Calculated properties

Crystal; Functional; Energy relative to the unstrained binaries [meV per cation]
Al₁₆Ga₃₂N₄₈ containing carbon as an impurity; HSE (32% exact exchange); 8